Simulation summary

vdW-DF predicts that LaRh2As2 (space group P4/nmm) (+1.5% biaxial strain in the (001) plane) has a volume of 20.4 Å³ per atom.
PET-OMAD-S (machine-learned potential) gives Pb3NBi (space group Pm-3m) a lowest optical phonon at the zone centre (negative if imaginary) of -156.8 cm⁻¹.
LDA gives Ga2Al2AsSb3 (space group #160) an elastic constant C13 of 29.72 GPa, an elastic constant C33 of 120.7 GPa, an elastic constant C44 of 31.06 GPa, a Poisson's ratio (Hill average) of 0.253, a Vickers hardness (empirical estimate) of 5.353 GPa and a longitudinal speed of sound in a polycrystal of 4.651 km/s.
PBEsol predicts that Fe3Si (space group #221) (on the lattice of Fe3Ge) (remark: without LO-TO splitting) has a highest zone-center phonon of 318 cm⁻¹.
PET-OMat-S (machine-learned potential) predicts that Ga2AlAs3 (space group #44) (-1.6% uniaxial strain along [010]) has a volume of 23.5 Å³ per atom.
AM05 gives Mn3FePd3Ni (space group #44) (-1.5% uniaxial strain along [100]) (remark: not the ground state) a magnetic moment of 1.99 μB per atom.
HSE06@PBE gives Hg3Zn3S5Se (space group P3m1) a computed band gap of 1.35 eV.
MACE-MPA-0+D3(BJ) (machine-learned potential) gives GdAlO3 (space group #167) (+3% uniaxial strain along [1-100]) an energy relative to the unstrained cell of 8.224 meV/atom and a uniaxial stress, positive in tension of 8.396 GPa.
rev-vdW-DF2 gives MoWS4 (space group #187) (+1.6% biaxial strain in the (0001) plane) an electron effective mass of 0.65 electron masses.
SevenNet-0+D3(BJ) (machine-learned potential) gives HfSn3S7Se (space group #6) (+1% uniaxial strain along [100]) a volume of 22.4 Å³ per atom.
LDA predicts that SbB2N3 (space group Cmcm) (on the lattice of AlB2N3) has a computed band gap of 0.00 eV.
SevenNet-l3i5 (machine-learned potential) gives CuAlTe2 (space group #122) (-2.4% uniaxial strain along [110]) (remark: without LO-TO splitting) a highest zone-center phonon of 316 cm⁻¹.